r2SCAN+rVV10 gives tetragonal PdTlPS4 (P4_2/mcm) (remark: without LO-TO splitting) a highest zone-center phonon of 604 cm⁻¹.
DFT (r2SCAN) predicts that tetragonal ZrThY (I4mm) has a magnetic moment of 0.0 μB per atom.